Calculated properties

r2SCAN meta-GGA predicts that Ti₄MnN₂ in Cmcm has a net magnetization of 0.0 μ_B/atom.
r2SCAN meta-GGA gives SrNi₄SbAs₂ in P4/mmm a ρλ figure of merit along the worst transport axis of 32.3 ×10⁻¹⁶ Ω m².
r2SCAN meta-GGA gives TiCoRuSn in F-43m an occupation n_3d per Ti atom of 2.8, a centroid of the occupied Ti 3d PDOS (E_F = 0) of -2.37 eV, an occupation n_3d per Co atom of 7.9, a centroid of the occupied Co 3d PDOS (E_F = 0) of -2.31 eV, an occupation n_4d per Ru atom of 7.6 and a centroid of the occupied Ru 4d PDOS (E_F = 0) of -2.60 eV.
r2SCAN meta-GGA predicts that Ti₃InCN in P-3m1 has a real permittivity ε′ at 633 nm of 3.4 and an ε_2 at 633 nm of 22.